Computed values

Compound; Space group; Method; Remark; Formation energy [eV/atom]
Zr₄ZnC₂Sb; P-6m2; HSE06; -; -0.78
Sn₂Be₂SSe₃; P3m1; LDA; doubtful: it includes the strain energy of another functional's geometry; -0.45